First-principles data

crystal  space group  measured  method  theoretical energy gap [eV]
InGeAsS  R3m  -  hybrid DFT (HSE06)  1.30
2H-copper gallium oxide  -  CuGaO2 (delafossite): optical gap 3.6 eV (direct absorption edge)  r²SCAN+U  1.63